DFT results

crystal; space group; system; method; result; measured
Zn4Y3Si4; Immm, No. 71; (110) facet; r²SCAN; γ_surf 1.21 J m-2; -
Fe6VGe; P4/mmm, No. 123; -; r²SCAN; "highest magnetic moment on any atom 2.79 μB; saturation magnetisation μ_0M_s 1.54 T; magnitude of the spin polarization at the Fermi level 54 %"; -
wolframite-type TaScO4; -; -; r²SCAN; net spin moment 0.00 μ_B/atom; -
AlCa3Sb3; Pnma, No. 62; -; G0W0 with spin-orbit coupling; calculated Eg 0.93 eV; band gap = 0.65 eV